Task: estimate the DFT-r2SCAN result for the (110) facet of TaCuZn₂ (P4mm) (7.9 Å film).
Answer: average distance from each atom to its closest neighbor 2.569 Å, z_max − z_min of the slab's atomic positions 6.260 Å and closest atom–atom distance 2.483 Å

Q: What does DFT-r2SCAN give for the (110) facet of MnPd₄Al₅ (P4/mmm) (8.5 Å film)?
A: The average distance from each atom to its closest neighbor is 2.582 Å, the z_max − z_min of the slab's atomic positions is 6.543 Å and the closest atom–atom distance is 2.521 Å.